Computed values

According to DFT-PBEsol, Y4CSn2 (space group I4/mmm) has a bulk modulus B of 73 GPa. At the DFT-HSE06 level, F replacing B (F_B) in dichromium boride (Cr2B) (space group #140) (1 in 8) shows a density of states N(E) averaged over approximately EF ± 0.4 eV of 0.536 states/eV per atom. At the DFT-r2SCAN level, a neutral S vacancy defect (Vac_S) (site 2 of 6) in NaYP2S6 (space group #2) (40-atom cell) shows a calculated width of the largest electronic gap close to EF of 2.768 eV and a calculated energy separation between the highest filled and lowest empty states of 2.768 eV. According to DFT-HSE06, Sn replacing As (Sn_As) in Zn2Si2P3As (space group #5) (1 in 4) (remark: doubtful: the moment doesn't fit the electron count, so bands are partly filled on this k-mesh) has a calculated width of the largest electronic gap close to EF of 0.718 eV, a calculated energy separation between the highest filled and lowest empty states of 0.000 eV, a total spin moment per cell of 0.500 Bohr magnetons and a maximum site-projected spin moment of 0.150 Bohr magnetons. According to DFT-HSE06, a neutral Al-on-As antisite defect (Al_As) in Ga3AlAs2Sb2 (space group #35) (32-atom cell) has a calculated energy separation between the highest filled and lowest empty states of 0.000 eV and a calculated width of the largest electronic gap close to EF of 0.214 eV. According to DFT-r2SCAN, a 2D slab of sudovikovite (platinum diselenide) (1 layer) has a valence band maximum below the vacuum level of 5.96 eV. At the DFT-HSE06 level, a thin film exposing the (100) face of Ir8Rh (about 8 Å thick ({110} on the underlying cubic axes), with Au for the outermost Ir) shows a density of states N(E) averaged over approximately EF ± 0.2 eV of 0.915 states/eV per atom. According to HISS, a neutral Se vacancy defect (Vac_Se) (site 1 of 4) in RbTi5Se8 (space group #12) (28-atom cell) has a density of states N(E) averaged over approximately EF ± 0.4 eV of 0.272 states/eV per atom. According to MS1, ZrS (space group P4/nmm) (remark: doubtful: it includes the strain energy of another functional's geometry) has a formation enthalpy of -1.51 eV/atom. According to DFT-r2SCAN, a thin film exposing the (110) face of RhPt2Ni2Al5 (about 8 Å thick (on the ordered crystal's own axes), with Co for the outermost Pt) has a density of states N(E) averaged over approximately EF ± 0.2 eV of 0.368 states/eV per atom, a spin polarization near EF of 8.68 % and a maximum site-projected spin moment of 1.509 Bohr magnetons. At the r2SCAN+D3(BJ)-ATM level, a neutral As-on-Ta antisite in Ba2TaAs3 (space group Cmcm) (24-atom cell) shows a density of states N(E) averaged over approximately EF ± 0.4 eV of 0.233 states/eV per atom. According to DFT-r2SCAN, a neutral Ag self-interstitial (Ag_i) in Ba2PdAg3Sb4 (space group #115) (30-atom cell) (remark: doubtful) has a density of states N(E) averaged over approximately EF ± 0.4 eV of 0.350 states/eV per atom.